Calculated properties

1. (101) surface of α-cristobalite SiO$_2$ with 4.9 Q³ silanols per nm², reaction O-Si(SiCl3)Cl2* + iPrOH → O-Si(SiCl3)Cl(OiPr)* + HCl (co-reactant's ligand exchange; following O-H* + Si2Cl6 → O-Si(SiCl3)Cl2* + HCl; the grafted Si is bonded to one O of the surface; SiCl3 = trichlorosilyl), 1.63 nm² supercell: rev-vdW-DF2//r2SCAN+rVV10 (remark: r2SCAN+rVV10 missed its lab check on barriers; a higher saddle may lie on the way) transition-state energy above the adsorbed reactants 0.55 eV, E(TS) − E(separated reactants) -0.28 eV, transition-state energy relative to the adsorbed products 0.52 eV
2. Ge(100)(2×1) with two H atoms per dimer (one on each Ge), etch step (*Ge)2(*GeH)GeCl + HCl(g) → (*Ge)(*GeH)GeCl2 + *GeH (HCl breaking the Ge-Ge back bond), 1.28 nm² surface cell: HSE06-D3(BJ)//r2SCAN+rVV10 (remark: r2SCAN+rVV10 missed its lab check on barriers) intrinsic activation barrier (referenced to the adsorbed reactants) 1.65 eV, ΔE‡ measured from the separated reactants 1.32 eV, ΔE‡_rev 1.12 eV, overall barrier height (largest energy of any state relative to any preceding state) 1.65 eV
3. Si(100)-(2×1) fully terminated by H–Si–Si–NH$_2$ dimers, all oriented the same way along the row, reaction N-H* + Si2Cl6 → N-Si(SiCl3)Cl2* + HCl (first ligand exchange; SiCl3 = trichlorosilyl), 1.18 nm² supercell: RPBE//r2SCAN+rVV10 (remark: r2SCAN+rVV10 missed its lab check on barriers) activation barrier (largest energy increase from a minimum to a saddle) 0.82 eV, barrier of the reverse reaction (largest minimum-to-saddle energy rise) 0.66 eV